Computed values

| Formula | Symmetry | Case | Method | Remark | Result | experimental value |
|---|---|---|---|---|---|---|
| fcc Co | - | - | r²SCAN | - | magnetic moment 1.85 μB/atom | saturation moment per atom = 1.8 μB (fcc) |
| ErNi2B2C | I4/mmm, tetragonal | - | MACE-MPA-0 (machine-learned potential) | - | volume 10.7 Å³/atom | - |
| Ag4ClI3 | P3m1 | - | LDA | - | electron effective mass 0.20 m_e | - |
| ScInN<sub>2</sub> | No. 156 | - | revPBE | doubtful | hole mass (harmonic mean over directions) 0.547 m_e | - |
| PtFeSe<sub>2</sub> | No. 164 | - | MACE-MPA-0 (machine-learned potential) | without LO-TO splitting | highest zone-center phonon 161 cm-1 | - |
| SnSi3 | P3m1 | on the lattice of GeSi3 | LDA | - | density of states within about 0.2 eV of the Fermi level 0.115 states/eV per atom | - |
| GaLu3O6 | R3 | - | r²SCAN | - | electron effective mass 0.38 m_e | - |
| InSbSeTe<sub>2</sub> | No. 160 | under biaxial strain of -4.5% in the (0001) plane | PBE+D3(BJ) | - | energy relative to the unstrained cell 30.35 meV/atom; mean in-plane stress, positive in tension -3.942 GPa | - |
| Al<sub>2</sub>NiTa | No. 119 | -4.5% uniaxial deformation along [001] | GGA-PBE | - | lattice constant a 3.870 Å; lattice constant c 7.800 Å; density 8.347 g/cm³; mean distance to the nearest neighbour 2.737 Å; shortest distance from Ta to its first shell of neighbours 2.737 Å; longest distance from Ta to its first shell of neighbours 2.747 Å | - |
| Ni2NF | P-4m2 | - | GGA-PBEsol | - | volume 10.0 Å³/atom | - |
| K2AgBi | Cmcm | -0.75% uniaxial strain along [100] | GGA-PBE | - | electron effective mass 0.16 m_e | - |
| NbVNa<sub>2</sub>O<sub>6</sub> | No. 225 | - | GGA-PBEsol | - | volume 11.2 Å³/atom | - |
| CuSbCl2I2 | P3m1 | at 3 GPa | r2SCAN+rVV10 | - | density of states within about 0.2 eV of the Fermi level 0.552 states/eV per atom | - |
| Ti4AlC2As | P-6m2 | +1% uniaxial strain along [1-100] | r²SCAN | - | lattice constant a 3.145 Å; lattice constant c 12.86 Å; density 4.819 g/cm³; mean distance to the nearest neighbour 2.287 Å; shortest distance from Ti to its first shell of neighbours 2.128 Å; longest distance from Ti to its first shell of neighbours 2.157 Å | - |
| TaGeSi | No. 153 | under biaxial strain of +2% in the (11-20) plane | r²SCAN | - | density of states within about 0.2 eV of the Fermi level 0.377 states/eV per atom | - |
| RuScGe | No. 189 | - | LAK | - | volume 16.7 Å³/atom | - |